First-principles data

## InGaSSe, 2D sheet
PBE results
EA: 4.54 eV

## vacancy-ordered double perovskite Rb₂SnCl₆ (Fm3̄m)
PBE results
remark: doubtful: it includes the strain energy of another functional's geometry
ΔE_f: -1.51 eV/atom
experiment: formation enthalpy = -1529 kJ/mol (single crystal, 298 K)

## TiPtSe₄ (C2/m)
vdW-DF2 results
remark: doubtful: it includes the strain energy of another functional's geometry
ΔE_f: -0.51 eV/atom

## LiLaIn₃Ga₃ (P4̄m2)
r2SCAN results
volume per atom: 22.1 A^3/atom

## Pb₂ZrTiO₆ (P4mm), P_O defect (next to 1 Zr), P doping level: 16.7%
PBE results
a: 5.553 Å
unit-cell edge length c: 5.500 Å
mean separation between the doped site and its nearest neighbour (NN): 2.575 Å
change in cell volume per atom: 18.92 %

## SnSiO₄ (C222₁), Sb_Sn defect, substituted fraction x = 1/4
PBEsol results
total spin moment per cell: 1 μB
maximum spin magnetic moment on a single atom: 0.193 μB

## Ag2SnTe3 (Imm2), (100) surface, 6.8 Å film
LDA results
remark: doubtful: it includes the strain energy of another functional's geometry
E_surf: 0.38 J/m²

## δ3-MoN, F_N defect (site 2 of 2), substituted fraction x = 1/16
LDA results
average DOS within approximately ±0.4 eV of the Fermi level: 0.412 states/eV per atom